DFT (PBE) predicts that monoclinic Ga$_{2}$GeSiO$_{7}$ in Cm, monoclinic has a theoretical smallest direct gap of 3.198 eV.